Simulation summary

crystal; symmetry; theory; remark; result
BaCo2O4; Ima2; PBE+U; -; computed direct band gap 1.26 eV
LiCuW4O12; Immm; r²SCAN; -; heat of formation -2.15 eV per atom
H2SiO2; Im-3; G0W0@r2SCAN, before the exciton; -; computed G0W0 band gap without excitonic effects 10.76 eV
Ac2O2Se; Amm2; PBE; -; "theoretical density 7.63 g/cm³; energy relative to competing phases 16 meV atom⁻¹; cohesion energy 6.27 eV per atom"
VF2; P42/mnm; PBE; -; heat of formation -2.45 eV per atom
Ba2BiInTe5; Cmc21; r2SCAN+rVV10; -; "theoretical density 6.20 g/cm³; energy relative to competing phases -23 meV atom⁻¹; cohesion energy 3.64 eV per atom"
NiFe2TiO6; R3; r2SCAN+U; -; "maximum atomic magnetic moment μ_max 3.95 μ_B; spontaneous magnetization 0.23 T; ferromagnetic stabilization energy relative to the lowest competing magnetic order -124 meV per magnetic atom"
HgCl (mercury(I) chloride); P2_1/c; HSE06; -; computed direct band gap 3.61 eV
Cs3CuC4; R-3m; DD-r2SCANH with spin-orbit coupling; -; minimum direct energy gap less the fundamental gap with the dielectric-dependent hybrid DD-r²SCANH 0.03 eV
Cs2Au2Hg; I4/mmm; PBE; -; magnetic moment 0.00 μB/atom
LiNi2TeO6; R3; r²SCAN; -; "theoretical density 5.75 g/cm³; energy relative to competing phases 11 meV atom⁻¹; cohesion energy 4.34 eV per atom"
Ba3Ti2O7; Fmm2; r²SCAN; -; heat of formation -3.33 eV per atom
RhOCl2; Immm; r2SCAN+rVV10; -; heat of formation -0.69 eV per atom
Ti5NiSb3; P6_3/mcm; r²SCAN; the magnetic order is undecided; "maximum atomic magnetic moment μ_max 0.19 μ_B; spontaneous magnetization 0.00 T; Fermi-level spin polarization magnitude 0.0 %; ferromagnetic stabilization energy relative to the lowest competing magnetic order 0.0 meV per magnetic atom"
Hf4CoP; P6_222; r²SCAN; -; heat of formation -0.64 eV per atom
Ni3O4; C2/m; r2SCAN+U; -; "theoretical density 5.79 g/cm³; total DOS at the Fermi energy 0.193 per eV per atom"